DFT results

Task: estimate the HSE06 on r2SCAN geometries result for an In atom (neighbours O at 2.14, 2.15, 2.18, 2.22, 2.31 and 2.52 Å; nearest metal Zn at 3.03 Å; 2.76 Å from the defect) at interstitial H (charge 0; as H on metal; nearest metals In at 2.0 Å, Ga at 2.1 Å, Ga at 2.7 Å, Ga at 2.7 Å and In at 2.8 Å) in amorphous InGaZnO4 quenched at 3 K/ps (remark: a learned potential made the glass; the structure isn't a minimum in HSE06; this form is never the stable one in HSE06).
Answer: net s spin on the atom (in its PAW sphere) -0.002 electrons, net p spin on the atom (in its PAW sphere) -0.002 electrons and net d spin on the atom (in its PAW sphere) 0.000 electrons